Simulation summary

Crystal, Space group, System, observed, Theory, Calculated VBM–CBM gap [eV]
HfZrS₃Se, "P3m1, #156", +2.4% biaxial strain parallel to (0001), -, GW (G₀W₀@PBE), 1.40
w-BN, P63mc, -0.8% biaxial strain in the (11-20) plane, "unstrained BN (h-BN, P63/mmc): band gap = 5.9 eV (approximate)", HSE06@PBE, 6.54
ZrGeO₄, "Pmn2₁, #31", "ε_biax = +3% in the (100) plane, all other strains zero", -, HSE06@PBE, 3.27
CsRbSnCl₆, "F-43m, #216", -, -, HSE06, 3.91
YGaAlN3, Cm, +1.5% uniaxial strain along [100], -, HSE06@PBE, 3.75
ScInAlN₃, "Cm, #8", -3.6% biaxial strain parallel to (001), -, HSE06, 2.92
Cu₃Se₂, "Cmm2, #35", "ε_biax = -3.6% in the (001) plane, all other strains zero", -, r2SCAN, 0.00
Ce2Al2GeSi, Imm2, -1% uniaxial strain along [001], -, PBE, 0.00